| compound | symmetry | case | theory | remark | result |
|---|---|---|---|---|---|
| cubic yttrium boride YB6 | Pm-3m, #221 | - | mBEEF | - | near-Fermi-level density of states (DOS, window half-width ≈ 0.4 eV) 0.122 states/eV per atom |
| monoclinic SnSi2Ge3 | P21, #4 | substitutional Al on the Sn site (Al_Sn), sublattice concentration 1/4 | MS-PBEl | doubtful: it includes the strain energy of another functional's geometry | energy of substitution 0.11 eV |
| trigonal MgTlO6I(11-20) surface | P312, #149 | t_film = 10.4 Å | DFT-r2SCAN | - | electron affinity 6.87 eV |
| tetragonal barium silver indium selenide BaAg2InSe4(100) surface | I-42m, #121 | t_film = 10.8 Å | DFT-PBEsol | - | near-Fermi-level density of states (DOS, window half-width ≈ 0.2 eV) 0.478 states/eV per atom |
| cubic barium magnesium oxide Ba3MgO | Pm-3m, #221 | neutral missing O atom (V_O), 40-atom supercell, referenced to the pure elements | DFT-PBEsol | - | ΔEf 5.72 eV |
| orthorhombic lanthanum iridium phosphide La3Ir4P4 | Immm, #71 | neutral N interstitial defect (N_i), 33-atom simulation cell | DFT-PBEsol | - | near-Fermi-level density of states (DOS, window half-width ≈ 0.4 eV) 0.412 states/eV per atom |
| tetragonal lithium scandium fluoride LiScF4(001) surface | I41/a, #88 | t_film = 12.5 Å | HSE12s | - | electron affinity 2.20 eV |
| NaCoNi2O6 | C2/m | - | SevenNet-l3i5 (machine-learned potential) | - | Hill-averaged shear modulus GH 24.10 GPa; Young's modulus (Voigt–Reuss–Hill average) 61.47 GPa; Poisson's ratio (Voigt–Reuss–Hill average) 0.275; longitudinal wave speed cL in a polycrystal 4.297 km/s; transverse elastic wave velocity in the polycrystal 2.392 km/s; elastic Debye temperature θD 349.9 K |
| YZnGa3 | I4mm | (100) surface, 12.5 Å film | DFT-HSE06 | - | near-Fermi-level density of states (DOS, window half-width ≈ 0.2 eV) 0.214 states/eV per atom |
| trigonal Sc-Rh-Ga compound Sc2Rh3Ga(10-10) surface | P-3m1, #164 | t_film = 3.8 Å | DFT-r2SCAN | - | near-Fermi-level density of states (DOS, window half-width ≈ 0.2 eV) 0.433 states/eV per atom |
| tetragonal Fe-Co-Pt compound Fe9CoPt2 | P4/mmm, #123 | - | DFT-r2SCAN | - | near-Fermi-level density of states (DOS, window half-width ≈ 0.4 eV) 0.536 states/eV per atom; degree of spin polarisation around EF -52.25 %; largest local spin magnetic moment μ_spin 3.118 μB |
| tetragonal Ta-Ni-Zn compound TaNi6Zn | P4/mmm, #123 | - | DFT-r2SCAN | - | lattice parameter a 3.610 Å; c lattice constant 7.034 Å |
| rhombohedral magnesium lanthanum antimonide Mg8LaSb6 | R-3, #148 | - | DFT-r2SCAN | - | enthalpy of formation -0.60 eV per atom |
| hexagonal Ba-Sr-Ga-Al compound BaSr2Ga2Al3 | P63/mmc, #194 | substitutional Hg on the Ga site (Hg_Ga), sublattice concentration 1/8 | DFT-PBEsol | - | near-Fermi-level density of states (DOS, window half-width ≈ 0.4 eV) 0.466 states/eV per atom |
| Al6AsSb5 | Cm | - | DFT-HSE06 | - | calculated widest band gap in the vicinity of the Fermi level 1.541 eV; calculated occupied-unoccupied gap 1.541 eV |
| tetragonal Ta-V-Mo compound Ta2VMo3 | P4/mmm, #123 | - | DFT-r2SCAN | - | enthalpy of formation -0.15 eV per atom |
| tetragonal W-Pt-Ni compound WPt2Ni(100) surface | I4/mmm, #139 | t_film = 5.7 Å | DFT-HSE06 | - | WF 5.36 eV |
| orthorhombic Mn-Fe-Co compound MnFe3Co2(100) surface | Cmmm, #65 | t_film = 7.9 Å | DFT-HSE06 | - | calculated E_gap 0.00 eV |
| Sc4Pd2AuGa | R-3m | (10-10) surface, 6.7 Å film | DFT-PBEsol | - | WF 3.48 eV |
| monoclinic zirconium molybdenum ruthenium silicide Zr3MoRu2Si3 | Cm, #8 | neutral missing Zr atom (V_Zr) (site 1 of 2), 27-atom simulation cell | vdW-DF | - | near-Fermi-level density of states (DOS, window half-width ≈ 0.4 eV) 0.582 states/eV per atom |
| tetragonal Ta-Ru-Al compound TaRu3Al2 | P4/mmm, #123 | - | PET-MAD-S 1.6 (machine-learned potential) | - | elastic modulus C44 101.1 GPa; Poisson's ratio (Voigt–Reuss–Hill average) 0.259; longitudinal wave speed cL in a polycrystal 5.914 km/s; transverse elastic wave velocity in the polycrystal 3.374 km/s; elastic Debye temperature θD 460.9 K |
| Hf3Ge2 | P4/mbm | La substituting for Hf (4-fold site), 1 in 18 | DFT-r2SCAN | - | energy of substitution 2.18 eV |
| CdZn2Se3 | P3m1 | (11-20) surface, 8.2 Å film | DFT-PBEsol | - | electron affinity 4.06 eV |
| SrRhGa3 | I4mm | - | DFT-PBEsol | without LO-TO splitting | maximum zone-center phonon frequency (no LO-TO splitting) 226 1/cm |